Relaxed structures from a DFT study of Sn substituting for Cu at the coincidence interface of Al-terminated θ-CuAl2(001) with TiN(001)

They can include metastable forms and reference structures, such as a clean host or a free molecule. Learned potentials proposed many of the starting structures, and made any amorphous part.

A periodic cell (Al48Cu23N32SnTi32), relaxed in r2SCAN with the first 28 atoms held:
136
Lattice="6.0007 6.0007 0 -6.0007 6.0007 0 0 0 23.5933" pbc="T T T"
N 0.002 0.001 19.098
Ti 1.493 1.511 19.114
N -2.999 3.001 19.098
N 0.002 3.002 19.076
N 3.002 3.002 19.098
Ti -4.49 4.511 19.114
Ti -1.49 4.492 19.114
Ti 1.511 4.511 19.114
N -2.999 6.002 19.076
N 0.002 6.002 19.098
N 3.002 6.002 19.076
Ti -1.508 7.493 19.114
Ti 1.493 7.511 19.114
Ti 4.493 7.493 19.114
N 0.002 9.002 19.076
Ti -1.49 10.494 19.114
Cu 0.002 0.001 21.013
Cu -2.999 3.001 21.013
Cu 3.002 3.002 21.013
Cu 0.002 6.002 21.013
Al 0.997 2.007 22.212
Al -0.994 3.996 22.212
Al -3.994 5.007 22.212
Al 2.007 5.007 22.212
Al -2.004 6.997 22.212
Al 3.997 6.997 22.212
Al 0.997 8.007 22.212
Al -0.994 9.998 22.212
Al -0.953 2.045 0.987
Al 0.952 3.952 0.984
Al -2.047 5.046 0.986
Al 3.951 5.048 0.984
Al -3.949 6.959 0.984
Al 2.049 6.961 0.987
Al -0.95 8.048 0.985
Al 0.954 9.955 0.986
Cu -2.999 3.002 2.193
Cu 3.002 3.002 2.179
Cu -5.999 6 2.182
Cu 0.001 6.001 2.182
Al 0.964 2.041 3.359
Al -0.958 3.962 3.364
Al -3.956 5.043 3.361
Al 2.045 5.039 3.361
Al -2.042 6.966 3.358
Al 3.958 6.961 3.36
Al 0.959 8.041 3.362
Al -0.963 9.963 3.363
Cu 0.001 0.003 4.56
Cu -3.001 3.002 4.588
Cu 3.001 3.001 4.565
Cu 0.002 6.003 4.56
Al -0.98 2.044 5.75
Al -2.04 5.018 5.749
Al 0.946 3.947 5.755
Al 3.945 5.052 5.756
Al -3.944 6.95 5.755
Al 2.042 6.982 5.751
Al -0.945 8.061 5.755
Al 0.979 9.964 5.75
Cu -0.001 0.004 6.954
Cu -3 3.001 7.024
Cu 2.999 3.002 6.965
Cu -0.001 6.004 6.953
Al 0.773 2.041 7.989
Al 2.037 5.226 7.991
Al -2.044 6.768 7.984
Al -0.77 9.968 7.992
Al -0.97 3.97 8.139
Al -3.971 5.03 8.143
Al 3.962 6.968 8.138
Al 0.969 8.033 8.139
Cu -0.003 0.005 9.484
Cu -0.002 5.995 9.484
Sn -2.993 8.995 9.5
Cu 2.992 8.999 9.566
Al 1.357 1.419 10.838
Al -1.469 1.543 10.777
Al -1.557 4.546 10.774
Al 1.398 4.618 10.837
Al 4.605 4.621 10.837
Al -1.413 7.358 10.839
Al 1.53 7.462 10.776
Al 1.439 10.448 10.773
N 1.496 1.5 12.767
N -1.507 4.499 12.753
N 1.495 4.502 12.766
N 4.495 4.5 12.767
N -1.506 7.502 12.765
N 1.494 7.502 12.754
N 4.494 7.503 12.754
N 1.495 10.502 12.75
Ti -0.018 3.005 12.854
Ti 2.997 3 12.888
Ti -3.01 5.988 12.854
Ti -0.004 5.999 12.904
Ti 2.997 6.013 12.854
Ti 5.997 6 12.904
Ti 0.004 8.999 12.853
Ti 2.996 9.002 12.862
Ti 1.495 1.5 14.887
N -0.003 3 14.907
N 2.997 3.001 14.906
Ti -1.508 4.497 14.886
Ti 1.496 4.503 14.886
Ti 4.498 4.502 14.886
N -3.003 6 14.906
N -0.003 6.001 14.924
N 2.997 6.001 14.907
N 5.998 6.001 14.924
Ti -1.503 7.5 14.885
Ti 1.5 7.505 14.887
Ti 4.493 7.505 14.886
N -0.003 9.002 14.906
N 2.997 9.002 14.905
Ti 1.5 10.498 14.885
Ti -0.001 0 17.011
N 1.498 1.503 17.045
Ti -3.001 3.001 17.01
Ti 0.001 3 17.013
Ti 3 3.001 17.01
N -4.499 4.503 17.043
N -1.5 4.5 17.044
N 1.501 4.503 17.044
Ti -3 6.001 17.012
Ti -0.001 6.001 17.011
Ti 3 6 17.012
N -1.503 7.5 17.044
N 1.498 7.505 17.044
N 4.497 7.5 17.044
Ti 0 9.002 17.012
N -1.499 10.501 17.045
Cu 0.001 0.001 23.4
Cu -3 3.003 23.403
Cu 3.001 3.003 23.398
Cu 0.001 6.002 23.399

A periodic cell (Al48Cu23N32SnTi32), relaxed in r2SCAN with the first 28 atoms held:
136
Lattice="6.0007 6.0007 0 -6.0007 6.0007 0 0 0 23.5933" pbc="T T T"
N 0.002 0.001 19.098
Ti 1.493 1.511 19.114
N -2.999 3.001 19.098
N 0.002 3.002 19.076
N 3.002 3.002 19.098
Ti -4.49 4.511 19.114
Ti -1.49 4.492 19.114
Ti 1.511 4.511 19.114
N -2.999 6.002 19.076
N 0.002 6.002 19.098
N 3.002 6.002 19.076
Ti -1.508 7.493 19.114
Ti 1.493 7.511 19.114
Ti 4.493 7.493 19.114
N 0.002 9.002 19.076
Ti -1.49 10.494 19.114
Cu 0.002 0.001 21.013
Cu -2.999 3.001 21.013
Cu 3.002 3.002 21.013
Cu 0.002 6.002 21.013
Al 0.997 2.007 22.212
Al -0.994 3.996 22.212
Al -3.994 5.007 22.212
Al 2.007 5.007 22.212
Al -2.004 6.997 22.212
Al 3.997 6.997 22.212
Al 0.997 8.007 22.212
Al -0.994 9.998 22.212
Al -0.965 2.045 1.003
Al 0.936 3.955 0.98
Al -2.065 5.045 0.987
Al 3.938 5.048 0.979
Al -3.968 6.951 0.981
Al 2.032 6.959 0.999
Al -0.961 8.045 0.98
Al 0.939 9.957 0.996
Cu 2.98 2.997 2.179
Cu -0.026 5.998 2.186
Cu 5.975 5.993 2.204
Cu 2.974 9.002 2.221
Al 0.923 2.024 3.346
Al 2.007 5.04 3.349
Al -2.072 6.953 3.337
Al -1.008 3.967 3.377
Al -4.007 5.028 3.406
Al 3.924 6.957 3.375
Al 0.921 8.04 3.371
Al -0.989 9.958 3.36
Cu 2.959 2.988 4.545
Cu -0.045 6.002 4.571
Cu 5.96 5.996 4.604
Cu 2.954 9.004 4.628
Al 0.824 3.869 5.633
Al 3.936 5.038 5.715
Al 1.991 6.99 5.742
Al -1.02 2.017 5.786
Al -2.111 5.061 5.774
Al -4.003 6.944 5.753
Al -1.011 8.042 5.753
Al 0.901 9.962 5.827
Cu 2.944 2.98 6.945
Cu -0.094 6.012 6.985
Cu 5.94 5.987 7.046
Cu 2.937 9 7.06
Al 2.022 5.081 7.63
Al 0.968 1.98 8.065
Al -1.027 3.976 8.072
Al -2.101 7.037 8.138
Al 0.853 8.062 8.082
Al -1.044 9.926 8.063
Al -3.967 5.105 8.15
Al 4.001 7.05 8.152
Cu -0.071 6.04 9.546
Cu 2.934 9.053 9.557
Cu -0.004 11.963 9.582
Al 0.692 3.635 10.052
Sn 2.656 5.519 10.071
Al -1.289 1.748 10.721
Al -4.262 7.332 10.73
Al -4.47 4.539 10.846
Al -1.676 4.651 10.788
Al -1.568 7.516 10.822
Al 1.236 7.777 10.788
Al -1.175 10.14 10.784
N -1.497 1.508 12.66
N -4.5 7.497 12.75
N 1.504 7.503 12.727
N -1.486 10.505 12.743
Ti -0.021 0.03 12.827
Ti 2.957 3.045 12.844
Ti 0.082 3.056 12.831
N -4.492 4.5 12.795
N -1.498 4.507 12.75
N 1.509 4.513 12.822
N -1.487 7.484 12.817
Ti -2.988 6.037 12.883
Ti 0.05 5.957 12.867
Ti 2.963 5.953 12.87
Ti -0.024 8.972 12.914
Ti 3.028 8.972 12.853
Ti -1.49 1.506 14.844
N 0.004 0.004 14.894
N -2.993 3.001 14.903
N 0.002 3 14.895
Ti -4.494 4.507 14.879
Ti -1.517 4.504 14.873
Ti 1.504 4.497 14.933
N -2.999 5.998 14.922
N 0.005 6 14.905
N 3.009 6.005 14.9
Ti -4.493 7.484 14.877
Ti -1.504 7.496 14.907
Ti 1.499 7.525 14.876
N -2.993 9 14.897
N 0.006 9.003 14.937
Ti -1.473 10.496 14.883
Ti -0.008 0.01 17.01
N -1.498 1.5 17.031
N 1.499 1.504 17.041
Ti -2.988 2.991 17.007
Ti 0.001 2.999 17.006
Ti 2.996 3.01 17.016
N -4.497 4.503 17.043
N -1.495 4.499 17.041
Ti -2.997 6 17.01
Ti 0.012 5.992 17.013
Ti 3.006 6.002 16.999
N -1.5 7.499 17.049
N 1.502 7.503 17.043
Ti 0.003 9.003 17.009
N -1.497 10.501 17.043
N 1.504 4.502 17.059
Cu 2.994 3 23.4
Cu -0.007 6.002 23.4
Cu 5.994 6.003 23.408
Cu 2.994 9.001 23.418

A periodic cell (Al48Cu24N32Ti32), relaxed in r2SCAN with the first 28 atoms held:
136
Lattice="6.0007 6.0007 0 -6.0007 6.0007 0 0 0 23.5933" pbc="T T T"
N 0.002 0.001 19.098
Ti 1.493 1.511 19.114
N -2.999 3.001 19.098
N 0.002 3.002 19.076
N 3.002 3.002 19.098
Ti -4.49 4.511 19.114
Ti -1.49 4.492 19.114
Ti 1.511 4.511 19.114
N -2.999 6.002 19.076
N 0.002 6.002 19.098
N 3.002 6.002 19.076
Ti -1.508 7.493 19.114
Ti 1.493 7.511 19.114
Ti 4.493 7.493 19.114
N 0.002 9.002 19.076
Ti -1.49 10.494 19.114
Cu 0.002 0.001 21.013
Cu -2.999 3.001 21.013
Cu 3.002 3.002 21.013
Cu 0.002 6.002 21.013
Al 0.997 2.007 22.212
Al -0.994 3.996 22.212
Al -3.994 5.007 22.212
Al 2.007 5.007 22.212
Al -2.004 6.997 22.212
Al 3.997 6.997 22.212
Al 0.997 8.007 22.212
Al -0.994 9.998 22.212
Al -0.952 2.041 1.013
Al 0.957 3.955 1.004
Al -2.04 5.042 1.009
Al 3.961 5.046 1.007
Al -3.95 6.958 1
Al 2.049 6.962 1.012
Al -0.948 8.043 1
Al 0.96 9.957 1.011
Cu -2.995 3 2.226
Cu -5.993 5.999 2.213
Cu 0.007 6.001 2.211
Cu -2.992 9 2.212
Al 0.975 2.026 3.393
Al -0.956 3.966 3.404
Al -3.957 5.033 3.409
Al 2.044 5.034 3.391
Al -2.029 6.961 3.389
Al 3.972 6.961 3.409
Al 0.967 8.035 3.412
Al -0.951 9.966 3.395
Cu -2.992 3 4.631
Cu -5.988 5.995 4.615
Cu 0.004 5.998 4.607
Cu -2.988 8.993 4.6
Al -0.915 2.058 5.789
Al 0.957 3.94 5.77
Al -2.034 5.044 5.828
Al 3.979 5.022 5.805
Al 2.058 6.942 5.801
Al -3.949 6.962 5.815
Al -0.95 8.03 5.806
Al 0.961 9.952 5.822
Cu -2.981 3.005 7.044
Cu -5.972 5.99 7.04
Cu 0.002 5.989 7.031
Cu -2.978 8.982 7.026
Al 2.041 4.981 8.018
Al 4.006 6.963 8.028
Al -2.047 6.972 8.148
Al 0.97 8.014 8.114
Al -0.935 9.91 8.116
Al 1.003 2.053 8.166
Al -0.913 3.944 8.161
Al -3.931 5.06 8.154
Cu 0 5.999 9.588
Cu 2.988 8.979 9.563
Cu 0.014 11.975 9.575
Cu 2.911 6.06 9.969
Al 1.43 4.259 10.727
Al -1.349 1.635 10.775
Al -1.547 4.531 10.786
Al -4.389 7.497 10.758
Al -1.554 7.584 10.768
Al 1.312 7.675 10.833
Al -1.519 10.355 10.769
Al 1.475 10.472 10.801
N 1.485 4.506 12.736
N 4.491 4.515 12.748
N 4.488 7.503 12.732
Ti -0.002 0.005 12.841
N 1.485 1.486 12.771
N -1.508 4.497 12.753
Ti -3.006 6.021 12.842
Ti -0.015 5.992 12.844
Ti 2.985 5.98 12.79
N -1.501 7.489 12.781
N 1.493 7.505 12.762
Ti -3.014 8.985 12.844
N 1.495 10.502 12.764
Ti -2.999 3.005 12.875
Ti 0.019 2.998 12.855
Ti -0.041 9.01 12.864
N -0.007 2.998 14.9
N 2.995 3.002 14.904
Ti -1.508 4.503 14.876
Ti 1.498 4.505 14.875
Ti 4.491 4.502 14.877
N -3.005 5.997 14.898
N -0.004 6 14.894
N 2.993 6.003 14.874
N 5.994 6.001 14.894
Ti -4.503 7.495 14.889
Ti -1.507 7.498 14.891
Ti 1.492 7.5 14.872
Ti 4.489 7.496 14.863
N -0.005 9.001 14.907
N 2.995 9 14.905
Ti 1.496 10.504 14.878
N 1.496 1.503 17.042
Ti 0.001 3 17.004
Ti 2.997 3.004 17.011
N -4.501 4.503 17.04
N -1.499 4.5 17.04
N 1.501 4.503 17.038
N 4.499 4.501 17.039
Ti -3.002 6.001 17.01
Ti 0.002 5.999 17.008
Ti 3.001 5.998 17
Ti 5.996 6.002 17.008
N -1.504 7.499 17.043
N 1.497 7.502 17.039
N 4.497 7.498 17.036
Ti -0.002 9.003 17.007
Ti 3 8.998 17.002
Cu 0.002 0.001 23.414
Cu -2.998 3.002 23.421
Cu 3.003 3.003 23.415
Cu 0.003 6.001 23.413

A slab (Al48Cu23N32SnTi32), relaxed in r2SCAN with the first 28 atoms held:
136
Lattice="6.0007 6.0007 0 -6.0007 6.0007 0 0 0 34.26" pbc="T T F"
N 0.001 3.001 12.831
N -2.999 6.002 12.831
N 3.002 6.001 12.831
N 0.001 9.002 12.831
N 0.001 0.001 12.852
Ti 1.492 1.51 12.868
N -2.999 3.001 12.852
N 3.002 3.001 12.852
Ti -4.491 4.51 12.868
Ti -1.49 4.492 12.868
Ti 1.51 4.51 12.868
N 0.001 6.001 12.852
Ti -1.508 7.493 12.868
Ti 1.492 7.511 12.868
Ti 4.493 7.492 12.868
Ti -1.49 10.493 12.868
Cu 0.001 0.001 14.768
Cu -2.999 3.001 14.768
Cu 3.002 3.001 14.768
Cu 0.001 6.001 14.768
Al 0.996 2.006 15.966
Al -0.994 3.996 15.966
Al -3.994 5.006 15.966
Al 2.007 5.006 15.966
Al -2.004 6.997 15.966
Al 3.997 6.996 15.966
Al 0.996 8.007 15.966
Al -0.994 9.997 15.966
N -1.499 1.501 6.492
N 1.501 1.501 6.494
N -4.499 4.501 6.492
N -1.499 4.501 6.493
N 1.501 4.501 6.492
N 4.502 4.501 6.494
N -1.499 7.501 6.492
N 1.501 7.501 6.493
Ti 0.001 0.001 6.656
Ti -2.999 3.001 6.654
Ti 0.001 3.001 6.654
Ti 3.002 3.001 6.656
Ti -2.999 6.001 6.654
Ti 0.001 6.001 6.655
Ti 3.002 6.001 6.654
Ti 0.001 9.002 6.654
N 0.001 0.001 8.643
N -2.999 3.001 8.642
N 0.001 3.001 8.63
N 3.002 3.001 8.643
N -2.999 6.001 8.63
N 0.001 6.001 8.643
N 3.002 6.002 8.63
N 0.001 9.002 8.63
Ti -1.5 1.501 8.662
Ti 1.501 1.501 8.662
Ti -4.498 4.501 8.662
Ti -1.499 4.5 8.661
Ti 1.502 4.502 8.662
Ti -1.499 7.501 8.662
Ti 1.501 7.502 8.661
Ti -1.499 10.501 8.662
Ti 0.001 3.001 10.745
Ti 3.002 3.001 10.75
Ti -2.999 6.001 10.745
Ti 3.002 6.002 10.745
Ti 0.002 9.002 10.744
Ti 0.001 0.001 10.752
N 1.5 1.502 10.803
Ti -2.999 3.001 10.754
N -4.498 4.503 10.802
N -1.497 4.499 10.802
N 1.503 4.503 10.803
Ti 0.001 6.001 10.753
N -1.501 7.5 10.803
N 1.5 7.503 10.802
N 4.5 7.5 10.802
N -1.497 10.5 10.803
Cu 0.001 0 17.169
Cu -2.999 3.001 17.17
Cu 3.002 3.001 17.186
Cu 0.001 6.002 17.17
Al -0.952 2.044 18.345
Al -2.041 5.044 18.344
Al 2.044 6.958 18.344
Al 0.955 9.958 18.345
Al 0.953 3.954 18.36
Al 3.955 5.048 18.362
Al -3.952 6.954 18.362
Al -0.951 8.048 18.36
Cu -2.999 3.001 19.554
Cu 3.001 3.001 19.592
Cu -5.999 6.001 19.563
Cu 0.002 6.001 19.562
Al -0.946 3.962 20.734
Al -3.963 5.05 20.73
Al 3.965 6.952 20.729
Al 0.949 8.039 20.735
Al 0.967 2.034 20.76
Al 2.035 5.034 20.757
Al -2.033 6.967 20.756
Al -0.964 9.967 20.76
Cu -2.999 3 21.914
Cu 0.001 6 21.949
Cu 0.001 0 21.951
Cu -2.999 9.001 21.995
Al -0.914 2.058 23.125
Al -2.057 5.086 23.12
Al 2.058 6.915 23.12
Al 0.916 9.943 23.125
Al 0.995 3.981 23.19
Al 3.981 5.006 23.187
Al -3.979 6.994 23.187
Al -0.992 8.02 23.191
Cu -3 3 24.231
Cu 0.001 0 24.36
Cu 0.001 6 24.358
Cu -2.999 9 24.456
Al -0.935 3.944 25.455
Al -3.941 5.061 25.452
Al 3.942 6.939 25.451
Al 0.938 8.056 25.455
Al 0.991 2.022 25.588
Al 2.026 5.017 25.582
Al -2.024 6.984 25.585
Al -0.987 9.978 25.587
Cu -2.999 2.999 26.611
Cu -5.999 6.001 26.843
Cu 0 6 26.845
Al -1.13 1.978 27.808
Al 0.769 3.832 27.835
Al -1.977 4.867 27.81
Al 3.836 5.234 27.841
Al -3.833 6.766 27.843
Al 1.98 7.13 27.808
Al -0.76 8.172 27.835
Al 1.138 10.026 27.813
Sn -2.998 9 29.302

A slab (Al48Cu23N32SnTi32), relaxed in r2SCAN with the first 28 atoms held:
136
Lattice="6.0007 6.0007 0 -6.0007 6.0007 0 0 0 34.26" pbc="T T F"
N 0.001 3.001 12.831
N -2.999 6.002 12.831
N 3.002 6.001 12.831
N 0.001 9.002 12.831
N 0.001 0.001 12.852
Ti 1.492 1.51 12.868
N -2.999 3.001 12.852
N 3.002 3.001 12.852
Ti -4.491 4.51 12.868
Ti -1.49 4.492 12.868
Ti 1.51 4.51 12.868
N 0.001 6.001 12.852
Ti -1.508 7.493 12.868
Ti 1.492 7.511 12.868
Ti 4.493 7.492 12.868
Ti -1.49 10.493 12.868
Cu 0.001 0.001 14.768
Cu -2.999 3.001 14.768
Cu 3.002 3.001 14.768
Cu 0.001 6.001 14.768
Al 0.996 2.006 15.966
Al -0.994 3.996 15.966
Al -3.994 5.006 15.966
Al 2.007 5.006 15.966
Al -2.004 6.997 15.966
Al 3.997 6.996 15.966
Al 0.996 8.007 15.966
Al -0.994 9.997 15.966
N -1.499 1.501 6.492
N 1.501 1.501 6.493
N -4.499 4.501 6.491
N -1.499 4.501 6.493
N 1.501 4.501 6.492
N 4.502 4.501 6.493
N -1.499 7.502 6.491
N 1.501 7.501 6.493
Ti 0.001 0.001 6.655
Ti -2.999 3.001 6.655
Ti 0.001 3.001 6.653
Ti 3.002 3.001 6.655
Ti -2.999 6.001 6.653
Ti 0.001 6.002 6.655
Ti 3.002 6.002 6.654
Ti 0.001 9.002 6.653
N 0.001 0.001 8.643
N -2.999 3.001 8.643
N 0.001 3.001 8.63
N 3.002 3.001 8.642
N -2.999 6.001 8.63
N 0.001 6.001 8.643
N 3.002 6.001 8.631
N 0.001 9.002 8.63
Ti -1.499 1.501 8.661
Ti 1.501 1.501 8.661
Ti -4.499 4.502 8.661
Ti -1.499 4.501 8.661
Ti 1.502 4.502 8.662
Ti -1.499 7.501 8.661
Ti 1.501 7.502 8.661
Ti -1.499 10.501 8.661
Ti 0.001 3.001 10.745
Ti -2.999 6.002 10.745
Ti 3.002 6.001 10.745
Ti 0.001 9.002 10.744
Ti 0.002 0.001 10.752
N 1.5 1.502 10.802
Ti -2.999 3.001 10.753
N -4.498 4.503 10.802
N -1.497 4.5 10.802
N 1.503 4.503 10.802
Ti 0.001 6.002 10.752
N -1.5 7.5 10.802
N 1.5 7.503 10.803
N 4.5 7.5 10.802
Ti -2.999 9.001 10.752
N -1.497 10.5 10.802
Cu -2.997 3.002 17.179
Cu 3.002 3.004 17.173
Cu -5.997 6.003 17.169
Cu 0.003 6 17.174
Al 3.96 5.049 18.349
Al -3.95 6.957 18.348
Al -0.939 8.053 18.347
Al -0.954 2.049 18.353
Al 0.954 3.959 18.358
Al -2.042 5.047 18.36
Al 2.042 6.969 18.356
Al 0.959 9.961 18.353
Cu 0.001 0.01 19.561
Cu -2.993 3.006 19.582
Cu 0.006 6.008 19.573
Cu -2.989 9.003 19.56
Al 0.966 2.052 20.731
Al 2.044 5.037 20.735
Al -3.962 5.051 20.736
Al -2.019 6.971 20.744
Al -0.951 9.974 20.743
Al -0.952 3.972 20.76
Al 3.964 6.97 20.753
Al 0.956 8.056 20.755
Cu 0.009 0.022 21.947
Cu -2.993 9.002 21.94
Cu -3.001 3.02 21.976
Cu 0.022 6.006 21.973
Al 3.955 5.037 23.134
Al -3.944 6.961 23.121
Al -0.943 8.048 23.148
Al 0.933 9.966 23.148
Al -0.955 2.068 23.155
Al 0.987 3.975 23.151
Al -2.019 5.061 23.154
Al 2.062 6.956 23.174
Cu 5.981 6.01 24.346
Cu 2.979 2.987 24.37
Cu 0.047 5.981 24.399
Cu 2.979 9.014 24.358
Al 0.901 2.104 25.389
Al -2.01 6.95 25.414
Al -1.003 9.947 25.433
Al -1.016 3.99 25.519
Al -3.988 5.122 25.512
Al 3.908 6.952 25.495
Al 0.916 8.009 25.544
Al 2.081 4.957 25.595
Cu 0 0.177 26.826
Cu 2.856 9.102 26.788
Cu 0.12 5.924 26.955
Al -3.766 7.224 27.62
Al 4.02 5.015 27.711
Al -2.137 5.197 27.729
Al -1.137 8.116 27.678
Al 0.724 10.056 27.706
Al 0.451 3.425 27.753
Al -1.548 1.774 28.064
Al 1.6 7.572 28.178
Sn 1.86 5.171 29.383

A slab (Al48Cu24N32Ti32), relaxed in r2SCAN with the first 28 atoms held:
136
Lattice="6.0007 6.0007 0 -6.0007 6.0007 0 0 0 34.26" pbc="T T F"
N 0.001 3.001 12.831
N -2.999 6.002 12.831
N 3.002 6.001 12.831
N 0.001 9.002 12.831
N 0.001 0.001 12.852
Ti 1.492 1.51 12.868
N -2.999 3.001 12.852
N 3.002 3.001 12.852
Ti -4.491 4.51 12.868
Ti -1.49 4.492 12.868
Ti 1.51 4.51 12.868
N 0.001 6.001 12.852
Ti -1.508 7.493 12.868
Ti 1.492 7.511 12.868
Ti 4.493 7.492 12.868
Ti -1.49 10.493 12.868
Cu 0.001 0.001 14.768
Cu -2.999 3.001 14.768
Cu 3.002 3.001 14.768
Cu 0.001 6.001 14.768
Al 0.996 2.006 15.966
Al -0.994 3.996 15.966
Al -3.994 5.006 15.966
Al 2.007 5.006 15.966
Al -2.004 6.997 15.966
Al 3.997 6.996 15.966
Al 0.996 8.007 15.966
Al -0.994 9.997 15.966
N -1.499 1.501 6.491
N 1.501 1.501 6.493
N -4.499 4.501 6.492
N -1.498 4.501 6.492
N 1.502 4.501 6.492
N 4.502 4.501 6.493
N -1.499 7.501 6.492
N 1.501 7.501 6.492
Ti 0.001 0.001 6.654
Ti -2.999 3.001 6.654
Ti 0.001 3.001 6.653
Ti 3.002 3.001 6.655
Ti -2.999 6.001 6.653
Ti 0.002 6.001 6.654
Ti 3.002 6.001 6.653
Ti 0.002 9.002 6.653
N 0.002 0.001 8.642
N -2.999 3.001 8.643
N 0.001 3.001 8.63
N 3.002 3.001 8.643
N -2.999 6.001 8.63
N 0.001 6.001 8.642
N 3.002 6.001 8.63
N 0.002 9.002 8.63
Ti -1.499 1.5 8.661
Ti 1.502 1.501 8.661
Ti -4.498 4.502 8.661
Ti -1.499 4.5 8.66
Ti 1.502 4.502 8.662
Ti -1.499 7.501 8.661
Ti 1.502 7.503 8.661
Ti -1.499 10.501 8.661
Ti 0.001 3.001 10.745
Ti -2.999 6.001 10.745
Ti 3.002 6.002 10.744
Ti 0.002 9.002 10.744
Ti 0.001 0.001 10.752
N -1.5 1.499 10.802
N 1.5 1.502 10.802
Ti -2.999 3.001 10.753
Ti 3.002 3.001 10.752
N -4.498 4.503 10.802
N -1.497 4.499 10.801
N 1.503 4.502 10.802
Ti 0.002 6.001 10.752
N -1.5 7.5 10.802
N 1.5 7.503 10.802
N -1.497 10.5 10.802
Cu -2.997 3.004 17.169
Cu -5.997 6.001 17.175
Cu 0.001 6.001 17.173
Cu -2.998 9.001 17.177
Al 2.05 6.962 18.347
Al -0.95 2.046 18.35
Al 0.957 3.953 18.361
Al -2.043 5.046 18.358
Al 3.956 5.042 18.355
Al -3.953 6.965 18.365
Al -0.949 8.054 18.357
Al 0.955 9.957 18.354
Cu 0 0.004 19.572
Cu -2.993 3.001 19.563
Cu 0.009 6.005 19.561
Cu -2.995 9.004 19.585
Al -0.942 3.958 20.744
Al -3.96 5.042 20.734
Al 3.957 6.96 20.739
Al 0.964 8.048 20.739
Al 0.968 2.048 20.763
Al 2.05 5.033 20.754
Al -2.026 6.978 20.756
Al -0.961 9.961 20.758
Cu 0.021 6.004 21.946
Cu -2.992 3.008 21.953
Cu 5.999 6.002 21.96
Cu -2.991 9.006 22.009
Al -0.961 2.051 23.143
Al -2.039 5.07 23.102
Al 0.95 9.944 23.14
Al 0.976 3.962 23.178
Al 3.957 5.012 23.218
Al -3.956 6.976 23.16
Al 2.071 6.963 23.16
Al -0.952 8.053 23.161
Cu 0.037 6.006 24.346
Cu -0.004 11.984 24.345
Cu -3.001 3.023 24.359
Cu 2.953 2.982 24.506
Al 0.787 2.034 25.447
Al -1.024 4.057 25.441
Al -3.941 5.088 25.445
Al -1.974 6.921 25.418
Al 2.074 5.113 25.52
Al 3.965 6.985 25.524
Al 0.979 8.036 25.484
Al -0.948 9.92 25.534
Cu 0.003 11.967 26.786
Cu -2.87 3.059 26.874
Cu 0.048 5.874 26.936
Al -3.218 8.751 27.122
Al -2.445 5.577 27.68
Al 0.092 3.411 27.763
Al -0.786 7.994 27.8
Al 1.064 9.972 27.786
Al 1.868 7.273 27.965
Al 4.441 4.674 28.127
Cu 2.031 4.866 28.062
Al 4.537 7.401 28.185
